DFT results

Task: estimate the r²SCAN+rVV10 with HSE06 band edges result for Fm-3m Cu(100) on Fm-3m CaS(100) (remark: this method failed a lab check: a barrier's change between two metals on one substrate).
Answer: electron barrier 0.697 eV and hole barrier 2.70 eV

Q: What does r²SCAN+rVV10 give for CoSi₂(110) on a RuAl(110) substrate?
A: The work of separation is 4.45 J/m², the shortest distance across is 2.41 Å and the contact potential is 0.252 eV.

Q: What does r²SCAN+rVV10 give for ZrNCl on CdI2?
A: The binding energy is 10.5 meV/Å², the spacing is 3.59 Å and the interface dipole is -0.0273 eV.

Task: estimate the r²SCAN+rVV10 with HSE06 band edges result for cubic C(110) deposited on Cu₂GeS₃(010).
Answer: valence offset (film less substrate) -0.987 eV and conduction offset (film less substrate) 3.09 eV

Task: estimate the r²SCAN+rVV10 with HSE06 band edges result for SrCaSi(100) deposited on ZnTe(110).
Answer: valence offset (film less substrate) 0.635 eV and conduction offset (film less substrate) -0.558 eV

Q: What does r²SCAN+rVV10 give for a film of Pt(111) on LiF(110)?
A: The spacing is 2.57 Å.

Task: estimate the r²SCAN+rVV10 result for a film of Sn(100) on Hf-terminated SrHfO₃(101).
Answer: spacing 2.58 Å

Q: What does r²SCAN+rVV10 give for P-3m1 TiS2(0001) on P-3m1 Nd2O2S(0001)?
A: The work of separation is 0.399 J/m², the shortest distance across is 3.01 Å and the interface dipole is 0.693 eV.

Task: estimate the r²SCAN+rVV10 result for Fm-3m NaBr(110) on I4/mmm Nd2O2Te(103).
Answer: work of separation 0.604 J/m², shortest distance across 2.32 Å and interface dipole -0.442 eV

Task: estimate the r²SCAN+rVV10 result for P-3m1 SrMg2As2(0001) on R-3m Ba2NF(10-14), fit 2.
Answer: work of separation 1.10 J/m², shortest distance across 2.03 Å and interface dipole 2.01 eV

Task: estimate the r²SCAN+rVV10 with HSE06 band edges result for AlInAs₂(100) [zincblende (110)] deposited on monoclinic Ga₂O₃(100), fit 2.
Answer: valence offset (film less substrate) 3.31 eV and conduction offset (film less substrate) 0.540 eV

Q: What does r2SCAN give for Sc₂CaTe₄ (Pnma)?
A: The electronic permittivity by r2SCAN is 10.03.

Q: What does r²SCAN+rVV10 give for ZrH₂(112) on a SnO(001) substrate (remark: this method failed a lab check: work of separation)?
A: The work of separation is 0.837 J/m².

Task: estimate the r²SCAN+rVV10 with HSE06 band edges result for a film of Ru(0001) on MgTiO₃(0001).
Answer: electron barrier 1.18 eV

Task: estimate the r2SCAN result for an YAs/InGaAs₂(001) stack.
Answer: interface energy 1.02 J/m²

Task: estimate the r²SCAN+rVV10 with HSE06 band edges result for Ba₂ZnAs₂(110) deposited on InGaAs₂(100) [zincblende (110)].
Answer: valence offset (film less substrate) 0.488 eV and conduction offset (film less substrate) 1.05 eV

Task: estimate the r²SCAN+rVV10 result for F-43m GaP(100) on Pa-3 RuS2(100).
Answer: work of separation 1.61 J/m², shortest distance across 2.47 Å and interface dipole 0.0292 eV

Q: What does r²SCAN+rVV10 give for NdOBr(001) on a GaAs(100) substrate?
A: The work of separation is 0.380 J/m², the shortest distance across is 3.05 Å and the interface dipole is -0.361 eV.

Q: What does r²SCAN+rVV10 give for CsAgO(100) on a trigonal La₂O₃(0001) substrate?
A: The work of separation is 0.429 J/m², the shortest distance across is 2.25 Å and the interface dipole is -1.98 eV.

Task: estimate the r²SCAN+rVV10 with HSE06 band edges result for an YOI/TiNBr heterobilayer (remark: this method failed a lab check: barrier for holes).
Answer: hole barrier from the lower sheet into the upper -0.123 eV

Task: estimate the r²SCAN+rVV10 with HSE06 band edges result for the TiTe₂(0001)/CuAlS₂(101) interface (remark: this method failed a lab check: a barrier's change between two metals on one substrate).
Answer: electron barrier 2.05 eV and hole barrier 1.08 eV

Q: What does r²SCAN+rVV10 give for Fm-3m Co2MnGa(111) on P63/mmc Ti2AlC(0001)?
A: The shortest distance across is 2.40 Å.

Q: What does r²SCAN+rVV10 give for CrSb(101̄0) on an Au(100) substrate?
A: The work of separation is 1.95 J/m², the shortest distance across is 2.61 Å and the contact potential is -0.149 eV.

Q: What does r²SCAN+rVV10 with HSE06 band edges give for the TmAu(100)/AgI(110) interface (remark: this method failed a lab check: a barrier's change between two metals on one substrate; 4f levels left out)?
A: The electron barrier is 0.715 eV and the hole barrier is 1.56 eV.

Q: What does r²SCAN+rVV10 give for Sb₂Te(0001) on a SmSF(001) substrate?
A: The shortest distance across is 3.33 Å and the interface dipole is -0.533 eV.

Task: estimate the r²SCAN+rVV10 with HSE06 band edges result for I4/mmm SrGa4(101) on Fdd2 Au2O3(100) (remark: this method failed a lab check: a barrier's change between two metals on one substrate).
Answer: electron barrier 0.943 eV and hole barrier 1.56 eV

Q: What does HSE06 with r²SCAN's spin-orbit shift give for a WTeS/In2Se3-tet heterobilayer?
A: The theoretical lower sheet's gap is 1.50 eV and the theoretical upper sheet's gap is 1.65 eV.

Task: estimate the r²SCAN+rVV10 result for RbCl(100) on a trigonal Si₃N₄(101̄0) substrate.
Answer: work of separation 1.10 J/m², shortest distance across 2.10 Å and interface dipole -1.18 eV

Q: What does r²SCAN+rVV10 give for Ru(0001) on ZrO2(110) (polar orthorhombic hafnia structure)?
A: The spacing is 1.87 Å.

Task: estimate the r²SCAN+rVV10 result for Fm-3m TiN(100) on I-43m Ca4Al6O13(100).
Answer: shortest distance across 1.91 Å and interface dipole 1.08 eV

Task: estimate the r²SCAN+rVV10 with HSE06 band edges result for Fdd2 Ba3P4(110) on P-4m2 AlInAs2(100) [zincblende (110)].
Answer: valence offset (film less substrate) 0.436 eV and conduction offset (film less substrate) 0.109 eV

Task: estimate the r²SCAN+rVV10 result for the TiN(100)–1L ZrNCl interface.
Answer: unrelaxed work of separation 0.799 J/m², spacing 2.77 Å, work function of the contact 2.90 eV and change of vacuum level on adding the sheet 1.72 eV